LuOs3Be2 in P6/mmm, NSP calculation by r²SCAN → V/N 14.5 A^3/atom